According to HSE06 on r2SCAN geometries, an O atom (bonded to 2 In and 1 Ga; 3.77 Å from the defect) at an O vacancy (charge 0; the missing O was bonded to 1 In, 1 Ga and 1 Zn; nearest metals In at 1.4 Å, Ga at 1.4 Å, Zn at 2.6 Å, Zn at 3.4 Å and Zn at 3.5 Å) in low-density amorphous InGaZnO$_4$ (5.24 g/cm³) (remark: such values missed their lab check; a learned potential made the glass) has a ¹⁷O quadrupole coupling C_Q (eQV_zz/h) of 5.74 MHz.